r²SCAN+U predicts that Mn2UPuO8 (space group Cmmm) has a calculated band gap E_g of 0.0 eV. DFT-HSE06 gives monoclinic KH₂PO₄ (space group P2₁, monoclinic) a calculated band gap E_g of 7.3 eV. Experimentally, KH2PO4 (I-42d) has a band gap of 7.0 eV (298 K).